Calculated properties

Crystal, Case, Method, Remark, Rh 4d character of the vertically ionized orbital [%], Rh 5s character of the vertically ionized orbital [%], N 2p character of the vertically ionized orbital [%]
gaseous Rh(NH2)2, name: diamidorhodium, ωB97M-V//ωB97X-D3(BJ), spin-contaminated, 49, 24, 23